First-principles data

Compound; Case; Method; Remark; Result
acetic acid adsorbed on bare Si0.5Ge0.5(100), with buckled dimers (p(2×2)); undissociated, 0.82 molecules/nm²; rev-vdW-DF2//r2SCAN+rVV10; "the same calculation in r2SCAN+rVV10 missed its lab check; one random arrangement of the alloy"; adsorption energy E_ads (negative = exothermic) -1.15 eV
HfCl4 on a suspended single layer of MoSe2; undissociated, 0.66 molecules/nm²; rev-vdW-DF2//r2SCAN+rVV10; not checked against measurements; adsorption energy E_ads (negative = exothermic) -0.41 eV
a-InZnO (In:Zn = 1:1); "Zn atom (bonded to 4 O; 2.64 Å from the defect) at interstitial H (charge +1; as a hydroxyl; nearest metals Zn at 2.4 Å, In at 2.5 Å, Zn at 2.6 Å, In at 2.7 Å and Zn at 2.7 Å)"; r²SCAN; "not checked against measurements; a learned potential made the glass; includes a lasting rearrangement of the glass; without the cell's charged background, about 0.2 eV higher per unit of positive charge; with the core hole its sign may differ"; "initial-state Zn 1s core-level binding energy shift relative to the Zn average in the defect-free film -0.20 eV; initial-state zinc 1s core-electron binding energy minus that of the same atom without the defect -0.14 eV"
aqueous cleavage of the Hf-O bond of Hf(OH)3-OAl(OH)2(H2O) (a cluster model of doped or mixed HfO2) by water; neat H₂O, hydrolytic route, 3 added explicit H₂O; LC-ωPBE-D3(BJ)/SMD//B3LYP-D4; "this method missed its lab check; the metal has fewer neighbors than in many solids, so may react far more easily than its film; the metal may hold too few waters; ωB97M-V's barriers on metals are below measured ones; forms with a further bridge, which can be much lower, were left out"; "maximum Gibbs energy rise from the reactants or any minimum to a later transition state at 25 °C 62.0 kJ mol⁻¹; log10 of the pseudo-first-order Eyring rate constant per bond in s⁻¹ at 25 °C in pure water 1.9"